Calculated properties

crystal	space group	case	method	remark	result
Ru(CH2CHCHCH2)(CO)3 adsorbed on Ru(0001) precovered with 7.5 CO per nm²	-	1.59 nm² cell	RPBE//rev-vdW-DF2	the same calculation in rev-vdW-DF2 missed its lab check on clean surfaces; a ligand is bound by another atom than usual; it binds differently on the clean surface	adsorption energy relative to that on the clean surface (positive = destabilized) 2.39 eV
Zn at the Σ3 (112) symmetric tilt boundary with a [1$\bar{1}$0] tilt axis in fcc rhodium	-	occupying Rh lattice sites, 5.65 solutes per nm²	LAK + Landauer transport	the same calculation in r2SCAN missed its lab check on pure metals' clean boundaries; may not be converged	additional specific resistance due to the solute 0.185 fΩ m²; specific resistance (resistance × area) 0.532 fΩ m²; electron reflection coefficient R (mean) 55.4 %; Landauer–Büttiker conductance per unit area 1.041 ×10¹⁵ S/m²
first transition state in the aqueous cleavage of the Ge-O bond of Ge(OH)3-OSiH3 (a cluster model of SiGe's oxide) by acid hydrolysis with H3O⁺	-	4 further explicit waters, etchant at 1 mol/L, associative path; at this point: Ge-O forms	ωB97M-V/SMD//B3LYP-D4	-	Wiberg bond order (WBO) of the germanium–oxygen bond to the leaving group 0.70; partial charge on the central Ge from IAO population analysis 1.77 e; net atomic charge of the leaving O from IAO population analysis -0.96 e; Ge-O Wiberg bond order (forming bond) 0.10
crystalline InGaZnO$_{4}$ (R3m) at a substitutional La doping level of 1.4×10²¹/cm³ (Zn-site fraction 11.1%)	-	gallium and zinc occupying different crystal layers, neutral dopant superlattice, r2SCAN cell parameters of the undoped host, SOC excluded	TASK on r2SCAN geometries	the same calculation in HSE06 missed its lab check	Fermi level with the valence band maximum set to zero 4.080 eV; upward shift of the absorption onset energy 1.424 eV; electron conductivity effective mass 0.479 m_0; ħω_p 1.98 eV
2H-MoSe2 (P63/mmc) with Cl on 1.56% of the Se sites (5.0×10²⁰ cm⁻³)	-	bulk layered crystal, periodic array of neutral dopants, at the undoped r2SCAN+rVV10 lattice, site symmetry 3m, no spin-orbit coupling	LAK on r2SCAN+rVV10 geometries	not checked against measurements; another form is close in energy, and other methods may prefer it	ΔE$_{C}$ on doping, lowest sublevel of the split edge -0.073 eV; unfolding weight of the lowest-energy CBM sublevel 57 %; shift with doping of the next-to-lowest level of the split conduction band minimum (CBM) -0.011 eV; fraction of conduction-band-edge spectral weight in the second lowest of the split levels 35 %
reaction Ta((CH3)3CN)(N(CH3)2)2(NH2)* → Ta((CH3)3CN)(HN(CH3)2)(N(CH3)2)(NH)* on N-terminated ε-TaN(10-11)	-	-	RPBE//rev-vdW-DF2	the barrier may be far too high, as the path may not begin at the reactant's lowest pose	activation energy (E$_{a}$) relative to the adsorbed reactant state 1.49 eV
monoclinic hafnium oxide	P2$_{1}$/c	Mg–Nb defect pair (MgHf–NbHf), most stable geometry for each charge state	HSE06 hybrid DFT	the pair may not be bound; the supercell may bias an open shell's anisotropy; not checked against measurements	dE_f/dε_∥ ((001) biaxial strain, tension positive, charge state -3, E$_{F}$ = E$_{VBM}$) -131 meV/%; rate of change of formation energy with axial tensile strain, stress applied along [100] only, charge -3, electron chemical potential at the valence band maximum -138 meV/%
a-GeSe	-	reaction Ge-Se + HF → Ge-F + H-Se of one molecule with one Ge-Se bond, reacted state of a reactive Ge–Se bond of 2.4 Å, one chosen for a low product, attacked Ge bound to 4 Se, leaving Se bound to 2 Ge, angle 94° to the bond	r2SCAN+rVV10	a learned potential made the glass	q$_{Bader}$(attacked Ge) 1.37 e; partial charge (Bader) on the leaving Se -0.22 e; Bader charge of the fluorine from the molecule -0.74 e; Bader charge on the transferred H atom 0.01 e
B1 magnesium oxide	-	substitutional Au on the Mg site (AuMg), net magnetization 0 μB (q = +3), 1 μB (q = +2)	HISS	such barriers missed their lab check, and real ones can be far lower	classical hole-capture energy barrier from the crossing of the configuration-coordinate curves, initial charge +2 0.03 eV; hole capture barrier from Marcus theory (initial charge state +2) 0.03 eV
boron nitride	F$\bar{4}$3m	substitutional Si on the B site (SiB), charge 0, spin 1/2, about C3v symmetry, nucleus: N with 4 B at 1.57 Å, 4.67 Å from the atom with the most spin	r2SCAN on HSE06 geometries	this charge is never the stable one; the cell is far too small for this state	C$_{Q}$(¹⁴N) -0.04 MHz; integrated spin magnetization in the atom's Voronoi volume 0.004 electrons
amorphous multicomponent oxide with In, Ga and Zn cations in a mole ratio of 3:1:2	-	O atom (bonded to 2 In and 2 Zn; 3.78 Å from the defect) at an O vacancy with one H 2.1 Å away (charge -1; as H on metal; the missing O was bonded to 3 In; the metals nearest to the vacant site are In at 1.8 Å, In at 2.1 Å, In at 2.5 Å, In at 3.7 Å and In at 3.7 Å)	HSE06 on r2SCAN geometries	such values missed their lab check; a learned potential made the glass; the structure isn't a minimum in HSE06; it may ionize in a larger cell; metals trap two of the electrons, and in HSE06 such forms are almost never as stable as charge +1	¹⁷O quadrupole coupling C_Q (eQV_zz/h) 2.61 MHz
hydroxylated α-cristobalite SiO$_{2}$(101) (single silanols, 4.9 OH/nm²)	-	Cl atom (in ClH3NSi; bonded to Si) of the adsorbed product of the step O-SiHCl2* + NH3 → O-SiHCl(NH2)* + HCl (earlier: SiHCl3 binds at O-H and loses Cl as HCl), surface coverage 0.61 nm⁻²	r2SCAN+rVV10	the product may have lower forms	d(Cl–Si) 2.06 Å; height h above the top non-H atom of the adsorbate-free slab 2.1 Å
amorphous multicomponent oxide with In, Ga and Zn cations in a mole ratio of 3:1:1	-	O atom (bonded to 3 In and 1 Zn; 3.38 Å from the defect) at interstitial H (charge -1; as H on metal; nearest metals Zn at 1.6 Å, In at 2.3 Å, In at 2.6 Å, Zn at 3.7 Å and Ga at 3.7 Å)	LAK on r2SCAN geometries	such values missed their lab check; a learned potential made the glass; usually not the lowest form at this charge; includes a lasting rearrangement of the glass	¹⁷O quadrupole coupling C_Q (eQV_zz/h) -2.15 MHz
MeOH adsorbed on GaN(0001), with H on three in four of the top Ga atoms	-	0.95 intact molecules per nm²	ωB97M-V//r2SCAN+rVV10	not checked against measurements; the slab has an unscreened polarization field	energy of adsorption, negative when adsorption is favorable -1.56 eV
Fe/V(110), single adatom at a close-packed step	-	-	transition-state theory on RPBE with PBEsol's prefactor	the same calculation in r2SCAN+rVV10 missed its lab check on barriers; the adatom is metastable, as it's lower once it enters or rearranges the surface; functionals disagree on its spin	step-down hop rate per path at 25 °C 1.1e-07 s⁻¹; step-down hop rate per path at 100 °C 0.00094 s⁻¹; step-down hop rate per path at 250 °C 29 s⁻¹; step-down hop rate per path at 400 °C 9100 s⁻¹
five-coordinate site of GaF$_{3}$(01$\bar{1}$2)	-	reaction Ga(NH2)2* + F* + NH3(g) → Ga(NH2)3* + HF(g) at a top Ga atom (originally bonded to 5 F), 2.01 nm^2 surface supercell	ωB97M-V//r2SCAN+rVV10	not checked against measurements; a state may be metastable	reaction energy for uptake of the ligand 0.17 eV
Si vacancy (V_Si) near the interface of a coherent Si$_{0.5}$Ge$_{0.5}$ film on Si(001)	-	2.0 Å into Si from interface 1, 4-fold Si-coordinated site	HSE06 hybrid DFT	one site in one model; a nearby site is lower; a lower state of another sort isn't counted; this method missed its lab check	defect level (-1/-2) above E$_{V}$ of silicon 0.85 eV; (-1/-2) charge transition level below the CBM of Si 0.28 eV
single Fe adatom on diamond(111) passivated by one H per top-layer C atom	-	-	rev-vdW-DF2	the same calculation in r2SCAN+rVV10 missed its lab check on barriers	ΔE$_{hop}$, easy direction 0.001 eV
beta-Si$_{3}$N$_{4}$ (0001) (clean surface)	-	reacted F2 (split into 2 × F (on Si)), surface coverage 0.67 nm⁻²	r2SCAN on r2SCAN+rVV10 geometries	the surface is metastable, as it has a lower form; other products may be lower	change in vacuum level on adsorption (after minus before) 0.39 eV
single Zr adatom on clean ZrN(100)	-	-	rev-vdW-DF2	the same calculation in r2SCAN+rVV10 missed its lab check on barriers; the program warned about an electronic state	ΔE$_{hop}$, easy direction 0.760 eV
amorphous Al$_{2}$O$_{3}$/amorphous InGa$_{3}$Zn$_{2}$O$_{8}$ heterostructure	-	Al atom (bonded to 5 O at 1.79 to 2.02 Å; bonded to the added O; 2.6 Å into the amorphous Al2O3 from the interface) at interstitial O (charge +1; spin moment 1 μB; 2.2 Å into the amorphous Al2O3 from the interface) in a stack	HSE06 hybrid DFT	one small model of the interface; includes a wider rearrangement of the stack	ground-state intrinsic atomic orbital charge q$_{IAO}$ of Al 1.30 e
gaseous SeMe(SMe)	-	name: (methanethiolato)(methyl)selenium	binary-encounter-Bethe (BEB) theory on G0W0 levels//ωB97X-D3(BJ)	not checked against measurements	electron energy at the peak of the ionisation cross section 62 eV
lead	Fm$\bar{3}$m	(110) cleavage, cleaved between atomic layers spaced 1.77 Å apart	r2SCAN meta-GGA	not checked against measurements	relaxed W$_{sep}$ (1×1 cell, total for the two surfaces) 0.684 J m⁻²; unrelaxed work of separation (both surfaces combined) 0.883 J m⁻²; critical cleavage stress σ$_{c}$ for rigid separation 4.16 GPa; separation δ at maximum traction 0.8 Å; ideal work of separation per severed bond (no relaxation) 0.16 eV
amorphous multicomponent oxide with In, Ga and Zn cations in a mole ratio of 3:2:1	-	O atom (of a hydroxyl; neighbours Zn at 2.20 Å (which has 4 O), In at 2.24 Å (6 O), In at 2.26 Å (5 O); H at 0.968 Å; 0.97 Å from the defect) at interstitial H (charge -1; as a hydroxyl; nearest metals In at 2.6 Å, Zn at 2.6 Å, In at 2.7 Å, Ga at 2.8 Å and Ga at 3.0 Å)	r2SCAN ΔSCF	a learned potential made the glass; it may ionize in a larger cell; metals trap two of the electrons, and in HSE06 such forms are almost never as stable as charge +1; without the cell's charged background, about 0.2 eV higher per unit of positive charge	XPS chemical shift ΔE$_{b}$ of the O 1s level relative to its mean in the defect-free film 1.44 eV
gaseous Ru(CH3CH2O)F4	-	-	PBE0-D3(BJ)//ωB97X-D3(BJ)	-	relative energy of the doublet state with respect to the quartet 44.8 kJ mol⁻¹
bare Mo(110)	-	band of the Pt-C stretch of CH3 bonded to two Mo and Pt (mixed with the Pt-C stretch of CH3 bonded to Pt; one mode per cell) at the reacting site after the step Pt(MeCp)Me3 → Pt(MeCp)Me2* + Me*, 1.1 nm² cell	r2SCAN+rVV10	such values missed their lab check in r2SCAN+rVV10; other bonds also changed, which the equation doesn't show; the product may have lower forms	harmonic frequency ω 499 cm^-1; harmonic wavenumber ν̃ of the deuterated analogue (D instead of H) 454 cm^-1
a-In-Zn-O (cation ratio In:Zn = 1:3)	-	O atom (bonded to 2 In and 2 Zn; 3.16 Å from the defect) at an O vacancy (charge +2; the missing O was bonded to 3 In and 1 Zn; nearest metals In at 2.0 Å, Zn at 2.3 Å, In at 2.4 Å, In at 2.7 Å and In at 3.5 Å)	r2SCAN meta-GGA	not checked against measurements; a learned potential made the glass; includes a lasting rearrangement of the glass; without the cell's charged background, about 0.2 eV higher per unit of positive charge; with the core hole its sign may differ	O 1s binding energy shift without final-state effects, relative to the O average in the defect-free film -0.06 eV; initial-state O 1s core-level shift (CLS) from the same atom's binding energy in the pristine structure -0.01 eV
monoclinic gallium oxide	-	Hf–H defect pair ($\mathrm{Hf_{Ga}}$–$\mathrm{H_{i}}$), charge state 0, at the Ga site coordinated by 6 O at 1.94–2.07 Å	r2SCAN meta-GGA	such values missed their lab check	initial-state E$_{B}$(defective) − E$_{B}$(pristine) for O 1s, averaged over 2 atoms 3.5 Å from the defect center -0.04 eV; initial-state E$_{B}$(defective) − E$_{B}$(pristine) for O 1s, averaged over 2 atoms 5.3 Å from the defect center 0.15 eV
HBr/α-Al$_{2}$O$_{3}$(1$\bar{1}$02) (clean surface)	-	coverage 0.82 per nm², reacted: split into Br (on Al) and H (on O), 1 Br-H bond opened	RPBE-D3//r2SCAN+rVV10	not checked against measurements; other products may be lower	energy of reactive adsorption from the gas phase, negative for exothermic adsorption -1.92 eV
gas-phase reaction [RhCl(PF3)2]2 → 2 RhCl(PF3)2	-	-	a collision-limit estimate on ωB97M(2)//PBE0-D3(BJ)	not checked against measurements	log10 of the upper limit to the high-pressure-limit rate constant (s⁻¹) at 200 °C -8.8; log10 of the upper limit to the high-pressure-limit rate constant (s⁻¹) at 300 °C -3.6; log10 of the upper limit to the high-pressure-limit rate constant (s⁻¹) at 400 °C 0.0
initially bare Si(100), with buckled dimers (p(2×2)), then modified (added HBr: 0.8 per nm²)	-	recoil ejection of SiH from the surface, kick along the outward normal to the group SiH as a whole, which has 3 Si-Si bonds to the surface and whose Si lies 2.02 Å below the highest atom, 1.18 nm² cell at 0 K, one trajectory after a recoil of 8.174 eV	r2SCAN molecular dynamics	-	E$_{k}$ of SiH normal to the surface (t = 100.93 fs) 0.57 eV; E$_{k}$ of SiH normal to the surface (t = 127.48 fs) 0.41 eV; E$_{k}$ of SiH normal to the surface (t = 161.19 fs) 0.37 eV; E$_{k}$ of SiH normal to the surface (t = 198.42 fs) 0.17 eV; E$_{k}$ of SiH normal to the surface (t = 260.73 fs) 0.07 eV
aqueous cleavage of the Si-O bond of Si(OCH3)2(CH2OC(O)(CH2CH2CH3))-OCH3 by acid hydrolysis with H3O⁺	-	microsolvated by 3 extra waters, 1 mol/L etchant, associative route	LC-ωPBE-D3(BJ)/SMD//B3LYP-D4	this method missed its lab check; probably too high, as the hydronium must stay beside the bond	ΔG(separated reactants → product complex) at 25 °C 22.8 kJ mol⁻¹